Calculated properties

diamond cubic silicon (Fd-3m), molybdenum in an interstitial position (Mo_{i}), minimum-energy geometry along the jump path by r2SCAN (remark: this method missed its lab check) => relaxation volume (charge 0) 2.9 Å³
elementary step CH3CHCH2* + * → CH3CHCH* + H* on Ru(10-11) by RPBE//rev-vdW-DF2 => activation barrier from the adsorbed reactant 0.37 eV, energy of the transition state relative to the gas-phase reactant -0.20 eV
the reaction CH3OH* → CH3* + OH* on Si-terminated hexagonal MoSi2(10-11) by r2SCAN+rVV10//rev-vdW-DF2 (remark: not checked against measurements) => reaction energy (each species adsorbed separately) -1.99 eV
cobalt (Co) (P6_3/mmc), interstitial F atom at a prismatic edge dislocation with b = 1/3⟨11-20⟩, Burgers vector b = 1/3⟨11-20⟩, dislocation line ∥ [0001], glide plane (1-100), defect spacing along the line 8.2 Å by RPBE => distance from F to its nearest atom (in the bulk) 1.94 Å, Hirshfeld moment of F (in the bulk) 0.11 μB
gas-phase reaction e + TaCl5(OH2) → TaCl4(OH2) + Cl⁺ + 2e by PBE0-D3(BJ)//ωB97X-D3(BJ) (remark: not checked against measurements) => thermochemical threshold energy at 0 K 16.64 eV
amorphous In-Ga-Zn oxide (In:Ga:Zn = 10:1:1), O atom (bonded to 4 In; to 3 In without the defect; 2.41 Å from the defect) at interstitial H (charge -1; as H on metal; nearest metals In at 1.9 Å, In at 2.2 Å, In at 2.6 Å, In at 3.2 Å and In at 3.3 Å) by r2SCAN (remark: not checked against measurements; a learned potential made the glass; usually not the lowest form at this charge; without the cell's charged background, about 0.2 eV higher per unit of positive charge; with the core hole its sign may differ) => initial-state O 1s binding-energy shift (relative to its element's mean in the defect-free film) -0.08 eV, initial-state O 1s binding-energy shift (relative to the same atom without the defect) -0.09 eV
amorphous phase of In-Ga-Zn-O with 1:2:1 cation stoichiometry, O atom (bonded to 1 In and 2 Zn; 2.83 Å from the defect) at an O vacancy holding two H (charge 0; as two H on metals; the missing O was bonded to 1 Ga and 3 Zn; nearest metals Zn at 1.7 Å, Zn at 1.9 Å, Zn at 1.9 Å, Ga at 2.4 Å and In at 3.5 Å) by r2SCAN (remark: not checked against measurements; a learned potential made the glass; includes a lasting rearrangement of the glass; with the core hole its sign may differ) => initial-state O 1s binding-energy shift (relative to its element's mean in the defect-free film) -0.38 eV, initial-state O 1s binding-energy shift (relative to the same atom without the defect) 0.35 eV
OH-terminated amorphous HfO2 (6.7 OH nm⁻²), reaction [CH3O3S]* + Hf(NMe2)4 → NMe2* + [CH3O3S]Hf(NMe2)3* (Hf(NMe2)4 = tetrakis(dimethylamido)hafnium) at a full inhibitor layer of methanesulfonic acid (bound by MeSO3H + OH* → CH3SO3* + H2O; 4.2 per nm²), surface cell area 1.19 nm² by rev-vdW-DF2//r2SCAN+rVV10 (remark: not checked against measurements; from a constrained structure, not a true saddle; one patch of a glass that a learned potential made; the constraint may raise the top) => transition-state energy (relative to the separated reactants) 1.29 eV, activation barrier (from the adsorbed state) 2.04 eV